PET-OMat-S (machine-learned potential) run on Cd3MgSe4 [R-3m] finished: E_form = -0.66 eV atom⁻¹
PBE run on Ge₃MoSi₃W₂ [Cm], ε_biax = +0.75% in the (001) plane finished: a-axis lattice constant = 12.42 Å, lattice constant b = 4.682 Å, c-axis lattice parameter = 4.641 Å, D_calc = 9.602 g cm⁻³, mean distance to the closest neighbouring atom = 2.631 Å, minimum first-shell coordination distance d_min of Si = 2.587 Å